First-principles data

crystal; symmetry; case; theory; remark; result; observed
MgMn2Se2Te; Imm2; -; LDA; not the ground state; largest local magnetic moment (spin contribution) 4.293 Bohr magnetons; -
Ag2CoSnS4; I-42m; -1.6% biaxial strain in the (100) plane; HISS; -; "largest local magnetic moment (spin contribution) 2.642 Bohr magnetons; ΔE vs. the undeformed cell 1.995 meV per atom; mean biaxial stress (tension positive) -0.883 GPa"; -
BaMnWO6; P312; -2% uniaxial strain along [11-20]; HSE06; -; "largest local magnetic moment (spin contribution) 2.748 Bohr magnetons; ΔE vs. the undeformed cell 2.799 meV per atom; σ_uniaxial (tensile > 0) -3.056 GPa"; -
CdCo3O4; R3m; -; HSE06; not the ground state; largest local magnetic moment (spin contribution) 2.596 Bohr magnetons; -
Ti2CuIn; P4/mmm; on the lattice of Ti2PdIn; HSE06; doubtful; largest local magnetic moment (spin contribution) 0.931 Bohr magnetons; -
CrNi2; P63/mmc; -; PBEsol+SOC; doubtful; largest local magnetic moment (spin contribution) 0.056 Bohr magnetons; -
cubic double perovskite Sr2MnTeO6; -; -; HSE12; not the ground state; largest local magnetic moment (spin contribution) 4.396 Bohr magnetons; -
VMoF6; R-3; -; PBEsol+SOC; -; "largest local magnetic moment (spin contribution) 2.407 Bohr magnetons; largest single-atom μ_orb (magnitude) 0.091 Bohr magnetons"; -
Ni3SeO5; R3; -; r2SCAN+rVV10; doubtful: the run may have ended in a false, metastable or unconverged electronic or spin state; largest local magnetic moment (spin contribution) 0.550 Bohr magnetons; -
CaFe2I6; C2/m; -; r2SCAN+rVV10; -; largest local magnetic moment (spin contribution) 3.578 Bohr magnetons; -
La3MoO6; R-3; -; HISS; not the ground state; largest local magnetic moment (spin contribution) 2.096 Bohr magnetons; -
orthorhombic copper germanate; -; -; rVV10; not the ground state; largest local magnetic moment (spin contribution) 0.640 Bohr magnetons; -
MgV2F6; C2/m; -; PBEsol+SOC; not the ground state; "largest local magnetic moment (spin contribution) 2.664 Bohr magnetons; largest single-atom μ_orb (magnitude) 0.038 Bohr magnetons"; -
Rb2MnF5Br; I4mm; -; HSE06; -; largest local magnetic moment (spin contribution) 2.981 Bohr magnetons; -
Mg3Sc4Ir; P4/mmm; -; r2SCAN+rVV10; doubtful; largest local magnetic moment (spin contribution) 0.308 Bohr magnetons; -
Na2MnSnS4; I-4; -; PBE0; -; largest local magnetic moment (spin contribution) 4.466 Bohr magnetons; -
NaLi2MoF6; R-3; -3% uniaxial strain along [0001]; LDA; -; largest local magnetic moment (spin contribution) 2.474 Bohr magnetons; -
VTaO4; I41md; -; HSE06; -; largest local magnetic moment (spin contribution) 1.655 Bohr magnetons; -
copper sulfate; I-4; on the lattice of AgSO4; PBEsol; -; largest local magnetic moment (spin contribution) 0.630 Bohr magnetons; unstrained CuSO4 (Pnma): ordered moment 0.83 μB (for Cu, 4.2 K)
manganese hexafluorotitanate; Fm-3m; +2% uniaxial strain along [111], other dimensions held; MS-B86bl; -; "largest local magnetic moment (spin contribution) 4.635 Bohr magnetons; ΔE vs. the undeformed cell 1.256 meV per atom; σ_uniaxial (tensile > 0) 1.780 GPa"; -
FeAs2O; Pmc21; -3.6% uniaxial strain along [100]; SOGGA; -; largest local magnetic moment (spin contribution) 3.064 Bohr magnetons; -
Rb2VF4; I4/mmm; +1% biaxial strain in the (001) plane; LDA; -; largest local magnetic moment (spin contribution) 2.589 Bohr magnetons; -
Ti3Rh; Fm-3m; -; HSE06; not the ground state; "largest local magnetic moment (spin contribution) 1.586 Bohr magnetons; ν_VRH 0.289; longitudinal acoustic velocity (polycrystalline average) 6.296 km s⁻¹; polycrystalline transverse sound velocity 3.432 km s⁻¹; Debye temperature derived from elastic moduli 455.2 K"; -
nickel germanate; Fd-3m; -; MS-B86bl; -; largest local magnetic moment (spin contribution) 1.655 Bohr magnetons; ordered moment 2.2 μB (cubic, for Ni, 4.2 K)